interstitial H in amorphous In-Ge-O with an In/Ge atomic ratio of 5/1, electron chemical potential at the CBM, ½H$_{2}$ as the reservoir | HISS (remark: a learned potential made the glass; not checked against measurements) | standard deviation over samples of the formation energy at the most stable site, charge +1 0.28 eV | standard deviation σ over samples of the formation energy E$_{f}$(q = -1) at each sample's most stable site, with q = -1 limited to hydride geometries 0.21 eV